Fe2Pt (Fd-3m, #227)
functional: r²SCAN
net moment: 1.99 μB per atom

AgCuSi (P-6m2, #187)
functional: HSE
bulk modulus: 107 GPa

Sc2O2S (P-3m1, #164)
functional: GGA-PBEsol
bulk modulus: 149 GPa

MgCdZn4Se2Te4 (C222)
functional: GGA-PBEsol
calculated band gap: 1.08 eV

Nb2PtAu (Cmmm, #65)
functional: OFR2
volume: 16.4 Å³ per atom

BaMgOPo (P63mc, #186), +3% biaxial (0001) strain at constant perpendicular cell length
functional: r²SCAN
lowest optical phonon at the zone centre (negative if imaginary): 33.94 cm⁻¹

Ag2PAsO6 (P-1, #2)
functional: HISS
calculated band gap: 3.34 eV

Lu2SiGeS2 (P-4m2, #115)
functional: r²SCAN
density of states within about 0.4 eV of the Fermi level: 0.248 states/eV per atom
highest zone-centre vibration of the computed cell: 326.0 cm⁻¹
energy of mixing from LuGeS and LuSiS in the P4/nmm structure: 4.173 meV/atom

LiBaSb (P-6m2, #187)
functional: AM05
lowest optical phonon at the zone centre (negative if imaginary): 69.26 cm⁻¹

CaIrSn (P4/nmm, #129), (001)-plane biaxial strain: +1.5%
functional: r²SCAN
lowest optical phonon at the zone centre (negative if imaginary): 83.18 cm⁻¹

La3AlS6 (P3m1, #156)
functional: r²SCAN
energy of formation: -1.94 eV per atom

SrPbF6 (R-3, #148), [1-100]–[11-20] shear strain: +2.25%
functional: GGA-PBEsol
remark: without LO-TO splitting
top optical phonon: 541 cm⁻¹

InGa5NPSb4 (Pmm2, #25)
functional: r²SCAN
lattice constant a: 4.139 Å
lattice constant b: 12.33 Å
lattice constant c: 5.781 Å
density: 5.604 g/cm³
mean distance to the nearest neighbour: 2.344 Å

RuPtAgAl3 (Amm2)
functional: r2SCAN+SOC
energy of formation: -0.46 eV per atom

MgRhGa (P-62m, #189)
functional: HSE
remark: doubtful: it includes the strain energy of another functional's geometry
energy of formation: -0.63 eV per atom

KLaSrF6 (P3, #143)
functional: HSE
energy of formation: -3.94 eV per atom